Computed values

Formula & Space group & System & Method & Remark & Result \\
\hline
N dangling bond (backed by two Si) near the interface of Si$_{3}$N$_{4}$ on the polar faces of Al$_{0.25}$Ga$_{0.75}$N & - & 4.8 Å into the amorphous Si3N4 from interface 2, the N face, (000-1), of Al0.25Ga0.75N against Si3N4, total charge 0, reaction: N• + H2 → N-H + H & DFT (r2SCAN) & one path at one site in one model; not checked against measurements & IS energy referenced to the separated reactants, neutral dangling bond and gas-phase H$_{2}$ 0.42 eV; E$_{TS}$ relative to neutral DB + H$_{2}$(g) 0.48 eV; energy of the final state with respect to the neutral dangling bond plus free H$_{2}$ 0.08 eV; reaction energy referenced to isolated reactants, with the products fully separated 0.02 eV \\
amorphous oxide with a metal composition of In:Ga:Zn = 3:1:1 & - & O atom (bonded to 1 In and 2 Zn at 1.91 to 2.10 Å), non-defective cell, melt-quench realization 3 & HSE06 on r2SCAN geometries & such values missed their lab check; a learned potential made the glass & ¹⁷O quadrupole coupling constant (C_Q) 5.08 MHz \\
β-Si$_{3}$N$_{4}$(0001) (6.0 NH$_{2}$/nm², 6.0 NH/nm²) & - & C atom (in C3H9HfO3; bonded to 3 H and O; one of 3 alike) of the adsorbed product of the step N-H* + Hf(OMe)4 → N-Hf(OMe)3* + MeOH, areal coverage of 0.67 per square nanometer & r2SCAN ΔSCF on r2SCAN+rVV10 geometries & not checked against measurements; the product may have lower forms & C 1s core-electron binding energy shift (ΔCEBE) from C bonded to 3 H and O in an isolated Hf(OMe)4 molecule -1.99 eV; initial-state part of the C 1s shift (relative to C bonded to 3 H and O in gaseous Hf(OMe)4) -0.99 eV; final-state (screening) part of the C 1s shift (relative to C bonded to 3 H and O in gaseous Hf(OMe)4) -1.00 eV \\
MgO & Fm-3m & B on Mg's site next to B on Mg's site, in its lowest form at each charge & DFT (r2SCAN) & the supercell may bias an open shell's anisotropy; not checked against measurements & lowest principal elastic dipole moment at charge -1 and E$_{F}$ = E$_{v}$ (positive sign: defect expands the lattice) -4.2 eV; intermediate principal value of the elastic dipole tensor (positive = expansive) for charge state -1, Fermi level at the VBM 13.2 eV; largest elastic dipole eigenvalue at charge -1, Fermi energy at the valence-band maximum (positive if the lattice expands) 23.8 eV \\
amorphous oxide with a metal composition of In:Ga:Zn = 1:1:4 & - & Zn atom (bonded to 4 O; 2.66 Å from the defect) at interstitial H (charge -1; as a hydroxyl; nearest metals In at 2.5 Å, Zn at 2.7 Å, Zn at 2.7 Å, Zn at 2.7 Å and Zn at 2.7 Å) & LAK on r2SCAN geometries & such values missed their lab check; a learned potential made the glass; metals trap two of the electrons, and in HSE06 such forms are almost never as stable as charge +1; includes a lasting rearrangement of the glass; the sign means little, as η is near 1 & ⁶⁷Zn quadrupole coupling constant (C_Q) -22.7 MHz \\
gaseous AuF2 & - & name: gold difluoride & r2SCAN-D4//ωB97X-D3(BJ) & not checked against measurements; includes a large, rough spin-orbit shift & adiabatic electron affinity (EA_a) 3.85 eV \\
amorphous oxide with a metal composition of In:Ga:Zn = 2:1:2 & - & O atom (bonded to 1 In and 2 Zn; to 1 In, 1 Ga and 2 Zn without the defect; 3.40 Å from the defect) at interstitial H (charge +1; as a hydroxyl; nearest metals Ga at 2.4 Å, In at 2.4 Å, In at 2.7 Å, Zn at 2.8 Å and Zn at 3.0 Å) & DFT (r2SCAN) & such values missed their lab check; a learned potential made the glass & ¹⁷O quadrupole coupling constant (C_Q) 4.02 MHz; electric-field-gradient (EFG) asymmetry η 0.55 \\
reaction Ru(Me-amd)2* + O* → Ru(CH3NC(CH3)NCH2)(Me-amd)* + OH* on Ru(10-11) & - & Me-amd: N,N'-dimethylacetamidinate & optB88-vdW//rev-vdW-DF2 & this method puts whole depositions too far uphill & energy of reaction with all species adsorbed separately 0.31 eV \\
ZrCp(NMe2)3 adsorbed on Mo(110), with half a layer of O in threefold hollows (2×1) & - & coverage 0.89 per nm², intact & r2SCAN+rVV10 & at best metastable, as a reacted form is lower in r2SCAN+rVV10 & Q$_{Bader}$(adsorbate), net 0.26 e; ΔΦ$_{ads}$ -1.56 eV \\
amorphous oxide with a metal composition of In:Ga:Zn = 10:1:1 & - & O atom (bonded to 3 In; 3.66 Å from the defect) at interstitial H (charge -1; as a hydroxyl; nearest metals In at 2.5 Å, In at 2.6 Å, In at 2.8 Å, In at 2.8 Å and Zn at 3.4 Å) & LAK on r2SCAN geometries & such values missed their lab check; a learned potential made the glass; it may ionize in a larger cell; metals trap two of the electrons, and in HSE06 such forms are almost never as stable as charge +1 & ¹⁷O quadrupole coupling constant (C_Q) 4.38 MHz \\
AuBr⁺ formation from gas-phase AuBr$_{2}$ (e⁻ + AuBr$_{2}$ → AuBr⁺ + Br + 2e⁻) & - & - & PBE0-D3(BJ)//ωB97X-D3(BJ) & not checked against measurements & thermodynamic threshold (T = 0 K) 12.08 eV \\
AsGa & F$\bar{4}$3m & C substituting for As at an undissociated screw dislocation, Burgers vector 1/2⟨110⟩, line along ⟨110⟩, core structure: glide set, reconstructed with a double period, one defect per 16.0 Å of line & DFT (r2SCAN) & this method missed its lab check in Si & binding energy to the dislocation (positive = attractive) at a Fermi level 0.14 eV above the VBM 0.26 eV; binding energy to the dislocation (positive = attractive) at a Fermi level 0.79 eV above the VBM 0.26 eV \\
wurtzite InN & P63mc & interstitial Mo & DFT (r2SCAN) & the guest may have taken a host atom's site & Q$_{Bader}$(Mo), q = +6 2.21 e \\
interstitial F at the coincidence interface of Si-terminated CoSi2(111) with β-Si3N4(0001) & - & one solute atom per 0.49 nm², matched at 4:1 surface cells, rotated by 0°, Si3N4 strained by -1.2% and -1.2% & DFT (r2SCAN) & this method missed its lab check; an idealized interface, with no sites tried inside the Si3N4; may not be fully relaxed; the fracture surfaces are metastable; includes a transfer of charge that parted faces wouldn't have & Rice-Wang ΔW$_{sep}$ per solute, solute retained on the cleaved Si$_{3}$N$_{4}$ surface (< 0 embrittling) -2.00 eV; change in ideal work of separation per unit area on solute segregation, solute remaining on the Si$_{3}$N$_{4}$ surface -0.65 J m-2 \\
gaseous TaHF4 & - & name: tetrafluorohydridotantalum & r2SCAN-D4//ωB97X-D3(BJ) & not checked against measurements & vertical IP 12.44 eV; adiabatic ionization potential with rearrangement of the cation 10.20 eV; vertical electron affinity EA_v 0.36 eV; adiabatic electron affinity (EA_a) 1.04 eV; vertical electron detachment energy of the anion 2.07 eV \\
hydroxylated m-ZrO$_{2}$($\bar{1}$11) slab carrying 4.5 bridging OH per nm² & - & reaction O-H* + HfCp(NMe2)3 → O-Hf(C5H5)(NMe2)2* + HNMe2 (HfCp(NMe2)3 = (cyclopentadienyl)tris(dimethylamido)hafnium), supercell area of 1.33 nm² & rev-vdW-DF2//r2SCAN+rVV10 & not checked against measurements & reaction energy from the separated reactants to the adsorbed products -3.54 eV; reaction energy from the separated reactants to the separated products -2.31 eV; ΔE$_{des}$ (gaseous product) 1.23 eV \\